First-principles data

## Fe13Ga9 (space group C2/m, #12), neutral H in an interstitial position, 44-atom cell, Fe-rich
PBEsol results
formation energy E_f: 0.33 eV

## Tl2PdBr4 (space group P4/mmm), neutral Tl-on-Pd antisite, 28-atom cell, from the pure elements
r2SCAN+rVV10 results
formation energy E_f: -0.32 eV

## SnSi3 (space group Cm), neutral Cu interstitial, 40-atom cell, Sn-rich
r2SCAN results
remark: doubtful
formation energy E_f: 1.29 eV

## BaYCu2Ge2 (space group P-3m1, #164), neutral Ba-site vacancy, 24-atom cell, from the pure elements
MACE-MPA-0 (machine-learned potential) results
formation energy E_f: 2.76 eV

## Au2Cu3InSn6 (space group P-3m1, #164), neutral antisite Cu on the Sn sublattice (site 1 of 3), 36-atom cell, from the pure elements
SevenNet-l3i5 (machine-learned potential) results
formation energy E_f: 0.32 eV

## Ba2SnTiO6 (space group Fm-3m, #225), neutral antisite Sn on the Ti sublattice, 40-atom cell, from the pure elements
MACE-MPA-0+D3(BJ) (machine-learned potential) results
formation energy E_f: 4.57 eV

## La4Ag2O (space group I4/mmm, #139), neutral H in an interstitial position, 35-atom cell, from the pure elements
r2SCAN results
formation energy E_f: -0.61 eV

## CdZn7O8 (space group Pmm2), neutral O vacancy (site 2 of 5), 32-atom cell, from the pure elements
HSE06 results
remark: doubtful: it includes the strain energy of another functional's geometry
formation energy E_f: 4.06 eV

## TiNbGe (space group P-62m), neutral Nb vacancy, 27-atom cell, from the pure elements
PBEsol results
formation energy E_f: 2.74 eV

## MnRu2As (space group P4/mmm), neutral H interstitial, 32-atom cell, from the pure elements
PBEsol results
formation energy E_f: 0.52 eV

## CrIr2Zn (space group P4/mmm), neutral Ir vacancy, 32-atom cell, from the pure elements
PBEsol results
formation energy E_f: 2.44 eV

## In4SbSe3 (space group I4/mmm, #139), neutral In-site vacancy (next to 2 Sb and 4 Se), 32-atom cell, from the pure elements
r2SCAN+SOC results
remark: doubtful: it includes the strain energy of another functional's geometry
formation energy E_f: 0.50 eV

## TaTi5C4Si2 (space group P-3m1, #164), neutral Si-site vacancy, 48-atom cell, from the pure elements
r2SCAN+SOC results
formation energy E_f: 2.03 eV

## Ti2In2N (space group R-3m, #166), neutral N interstitial, 35-atom cell, from the pure elements
HSE06 results
remark: doubtful: it includes the strain energy of another functional's geometry
formation energy E_f: 0.36 eV

## TaIrZn2 (space group I-4m2, #119), neutral Zn-site vacancy (site 2 of 2), 32-atom cell, from the pure elements
HSE06 results
remark: doubtful: it includes the strain energy of another functional's geometry
formation energy E_f: 0.73 eV

## YScPd2 (space group Fm-3m, #225), neutral antisite Y on the Sc sublattice, 32-atom cell, from the pure elements
PBEsol results
formation energy E_f: 0.02 eV

## InGa3NAs3 (space group Pm, #6), neutral In-site vacancy, 32-atom cell, from the pure elements
HSE06 results
remark: doubtful: it includes the strain energy of another functional's geometry
formation energy E_f: 2.85 eV

## rock-salt UAs, neutral U-site vacancy, 32-atom cell, As-rich
LDA results
remark: doubtful: it includes the strain energy of another functional's geometry
formation energy E_f: 1.15 eV

## InAl5Sb6 (space group P3m1, #156), neutral Al interstitial, 48-atom cell, from the pure elements
r2SCAN+rVV10 results
formation energy E_f: 2.66 eV

## TaNbW2Co8 (space group P3m1, #156), neutral W-site vacancy (next to 12 Co, 1 Nb and 3 Ta), 36-atom cell, from the pure elements
SevenNet-0 (machine-learned potential) results
formation energy E_f: 2.67 eV

## Pd6Au2Ag (space group C2/m, #12), neutral Ag-site vacancy, 36-atom cell, from the pure elements
PET-OMat-S (machine-learned potential) results
formation energy E_f: 1.27 eV

## Ba2Au3AgGa4 (space group P-4m2, #115), neutral antisite Ga on the Au sublattice (5-fold site), 30-atom cell, from the pure elements
r2SCAN results
formation energy E_f: 0.31 eV

## CoNi3Ge4 (space group Pm, #6), neutral Ge-site vacancy (site 3 of 4), 32-atom cell, from the pure elements
PBEsol results
formation energy E_f: 2.86 eV

## TiPt3S3Se5 (space group Cm, #8), neutral antisite S on the Se sublattice (site 2 of 5), 24-atom cell, from the pure elements
r2SCAN+D3(BJ) results
formation energy E_f: -0.17 eV